Simulation summary

PET-MAD-S 1.6 (machine-learned potential) gives ZrSe (P63/mmc) an atomic volume of 20.2 Å^3/atom.

DFT (r2SCAN) gives the (100) face of LaNiGe3 (#107) (6.6 Å thin film) an average distance from each atom to its closest neighbor of 2.505 Å, a height difference between the highest and lowest nuclei in the film of 4.559 Å and a minimum interatomic distance of 2.248 Å.

LAK gives a neutral hydrogen interstitial in Sr3Ca2Al5Sn (#187) (supercell size: 33 atoms, reference: pure elements) (remark: doubtful: it includes the strain energy of another functional's geometry) a formation energy of -0.29 eV.

DFT (r2SCAN) gives the (001) face of V3WCr (#12) (17.5 Å thin film) a mean density of states in a window of roughly ±0.2 eV centred on E_F of 0.959 states/eV per atom.

r2SCAN-L gives germanium substituting for silicon in orthorhombic Ba2SiO4 (substituted fraction x = 1/4) (remark: doubtful: it includes the strain energy of another functional's geometry) a ΔE_sub of 3.71 eV.

DFT-PBEsol gives the (110) face of MgPd2Cu (#225) (8.6 Å thin film) a mean density of states in a window of roughly ±0.2 eV centred on E_F of 0.248 states/eV per atom.

DFT (r2SCAN) predicts that Zn substituting for Pd (4-fold site) in LaPd2Al2 (P4/nmm) (1 in 16) has a mean density of states in a window of roughly ±0.4 eV centred on E_F of 0.663 states/eV per atom.

PBEsol+DMFT predicts that Pt substituting for Rh in CrRh3 (Pm-3m) (8.33% Pt) has a maximum dynamically screened moment of a d shell in the paramagnetic state of 2.024 μ_B and a largest instantaneous d-shell magnetic moment of 2.840 μ_B.

DFT (r2SCAN) predicts that BaSr5N3H3 (P31m) has a Hill-averaged shear modulus G_H of 22.61 GPa, a Young's modulus E in the Hill approximation of 56.85 GPa, a mixing energy relative to Ba2NH and Sr2NH in the P-3m1 structure of 2.786 meV atom⁻¹, a Poisson's ratio (Hill) of 0.257, a longitudinal acoustic velocity (polycrystalline average) of 4.031 km/s and an aggregate shear-wave velocity V_S of 2.304 km/s.

DFT (r2SCAN) gives the (001) face of WMo2Si6 (#69) (20.3 Å thin film) an average distance from each atom to its closest neighbor of 2.562 Å, a height difference between the highest and lowest nuclei in the film of 18.12 Å and a minimum interatomic distance of 2.502 Å.

DFT (r2SCAN) gives neutral rhodium on the cobalt site in SrRhCoSi2 (#119) (supercell size: 25 atoms, reference: pure elements) a formation energy of -1.38 eV.

DFT (r2SCAN) predicts that the neutral gallium vacancy (4-fold site) in Sr2Cu4Ga3Sn (#115) (30-atom host supercell) has an average outward movement of the atoms coordinating the defect site of 0.141 Å and a greatest distance moved by any host atom of 0.186 Å.